DFT results

formula, case, functional, "mean strain-clamped static permittivity, electronic plus ionic", "εa at fixed strain (static, long axis)", static dielectric constant along b at fixed strain, "ε33^S (static, polar axis c)"
polar orthorhombic (Pca21) HfO2 with Mg on 3.12% of the cation sites and Ta on 6.25% of the cation sites, "stress-free, one quasi-random Hf29Ta2MgO64 cell", GGA-PBEsol, 22.8, 20.4, 25.3, 22.7